Simulation summary

compound; space group; theory; result
Pt1 Sc3 Zn2(10-12); No. 164; r²SCAN; work function Φ 3.86 eV
Ag2 Se1; No. 12; r²SCAN; "shear modulus G 6 GPa; E 16 GPa"